Calculated properties

| Formula | Space group | Method | Result |
|---|---|---|---|
| Ti4TaC4 | I4/m | r2SCAN | volume 11.4 Å³ per atom |
| Mg2ScZrAu2Cu2 | P-4m2 | r2SCAN | resistivity at 300 K 30.4 μΩ cm |